DFT results

La5Ir2Zn5 (space group C2/m, #12) was studied in PBEsol, where its formation energy equals -0.39 eV/atom.
Within PBEsol, ordered PbTe0.5S0.5 (space group Pmmm, #47) is found to have a formation energy of -0.43 eV/atom.
Within PET-OMat-S (machine-learned potential), SrPd2InSi (space group P4/nmm, #129) is found to have a formation energy of -0.72 eV/atom.
Within PBEsol+D3, Cs4Ga2H8ClF (space group I4/mmm, #139) is found to have a formation energy of -0.70 eV/atom.
NaIrS2 (space group P-3m1, #164) was studied in LDA, where its formation energy equals -0.84 eV/atom.
GdBiO4 (space group P21/c, #14) was studied in BEEF-vdW (remark: doubtful: it includes the strain energy of another functional's geometry), where its formation energy equals -2.03 eV/atom.
Within HSE06, MgRuIn2 (space group Cmcm, #63) (remark: doubtful: it includes the strain energy of another functional's geometry) is found to have a formation energy of -0.16 eV/atom.
Within PBEsol, Tl2TcFCl5 (space group I4mm, #107) is found to have a formation energy of -1.03 eV/atom.